Calculated properties

At the r²SCAN level, N substituting for O (site 2 of 2) in NaBaTa2O6 in C2/m (1 in 18) shows an average DOS within approximately ±0.4 eV of the Fermi level of 0.150 states/eV per atom.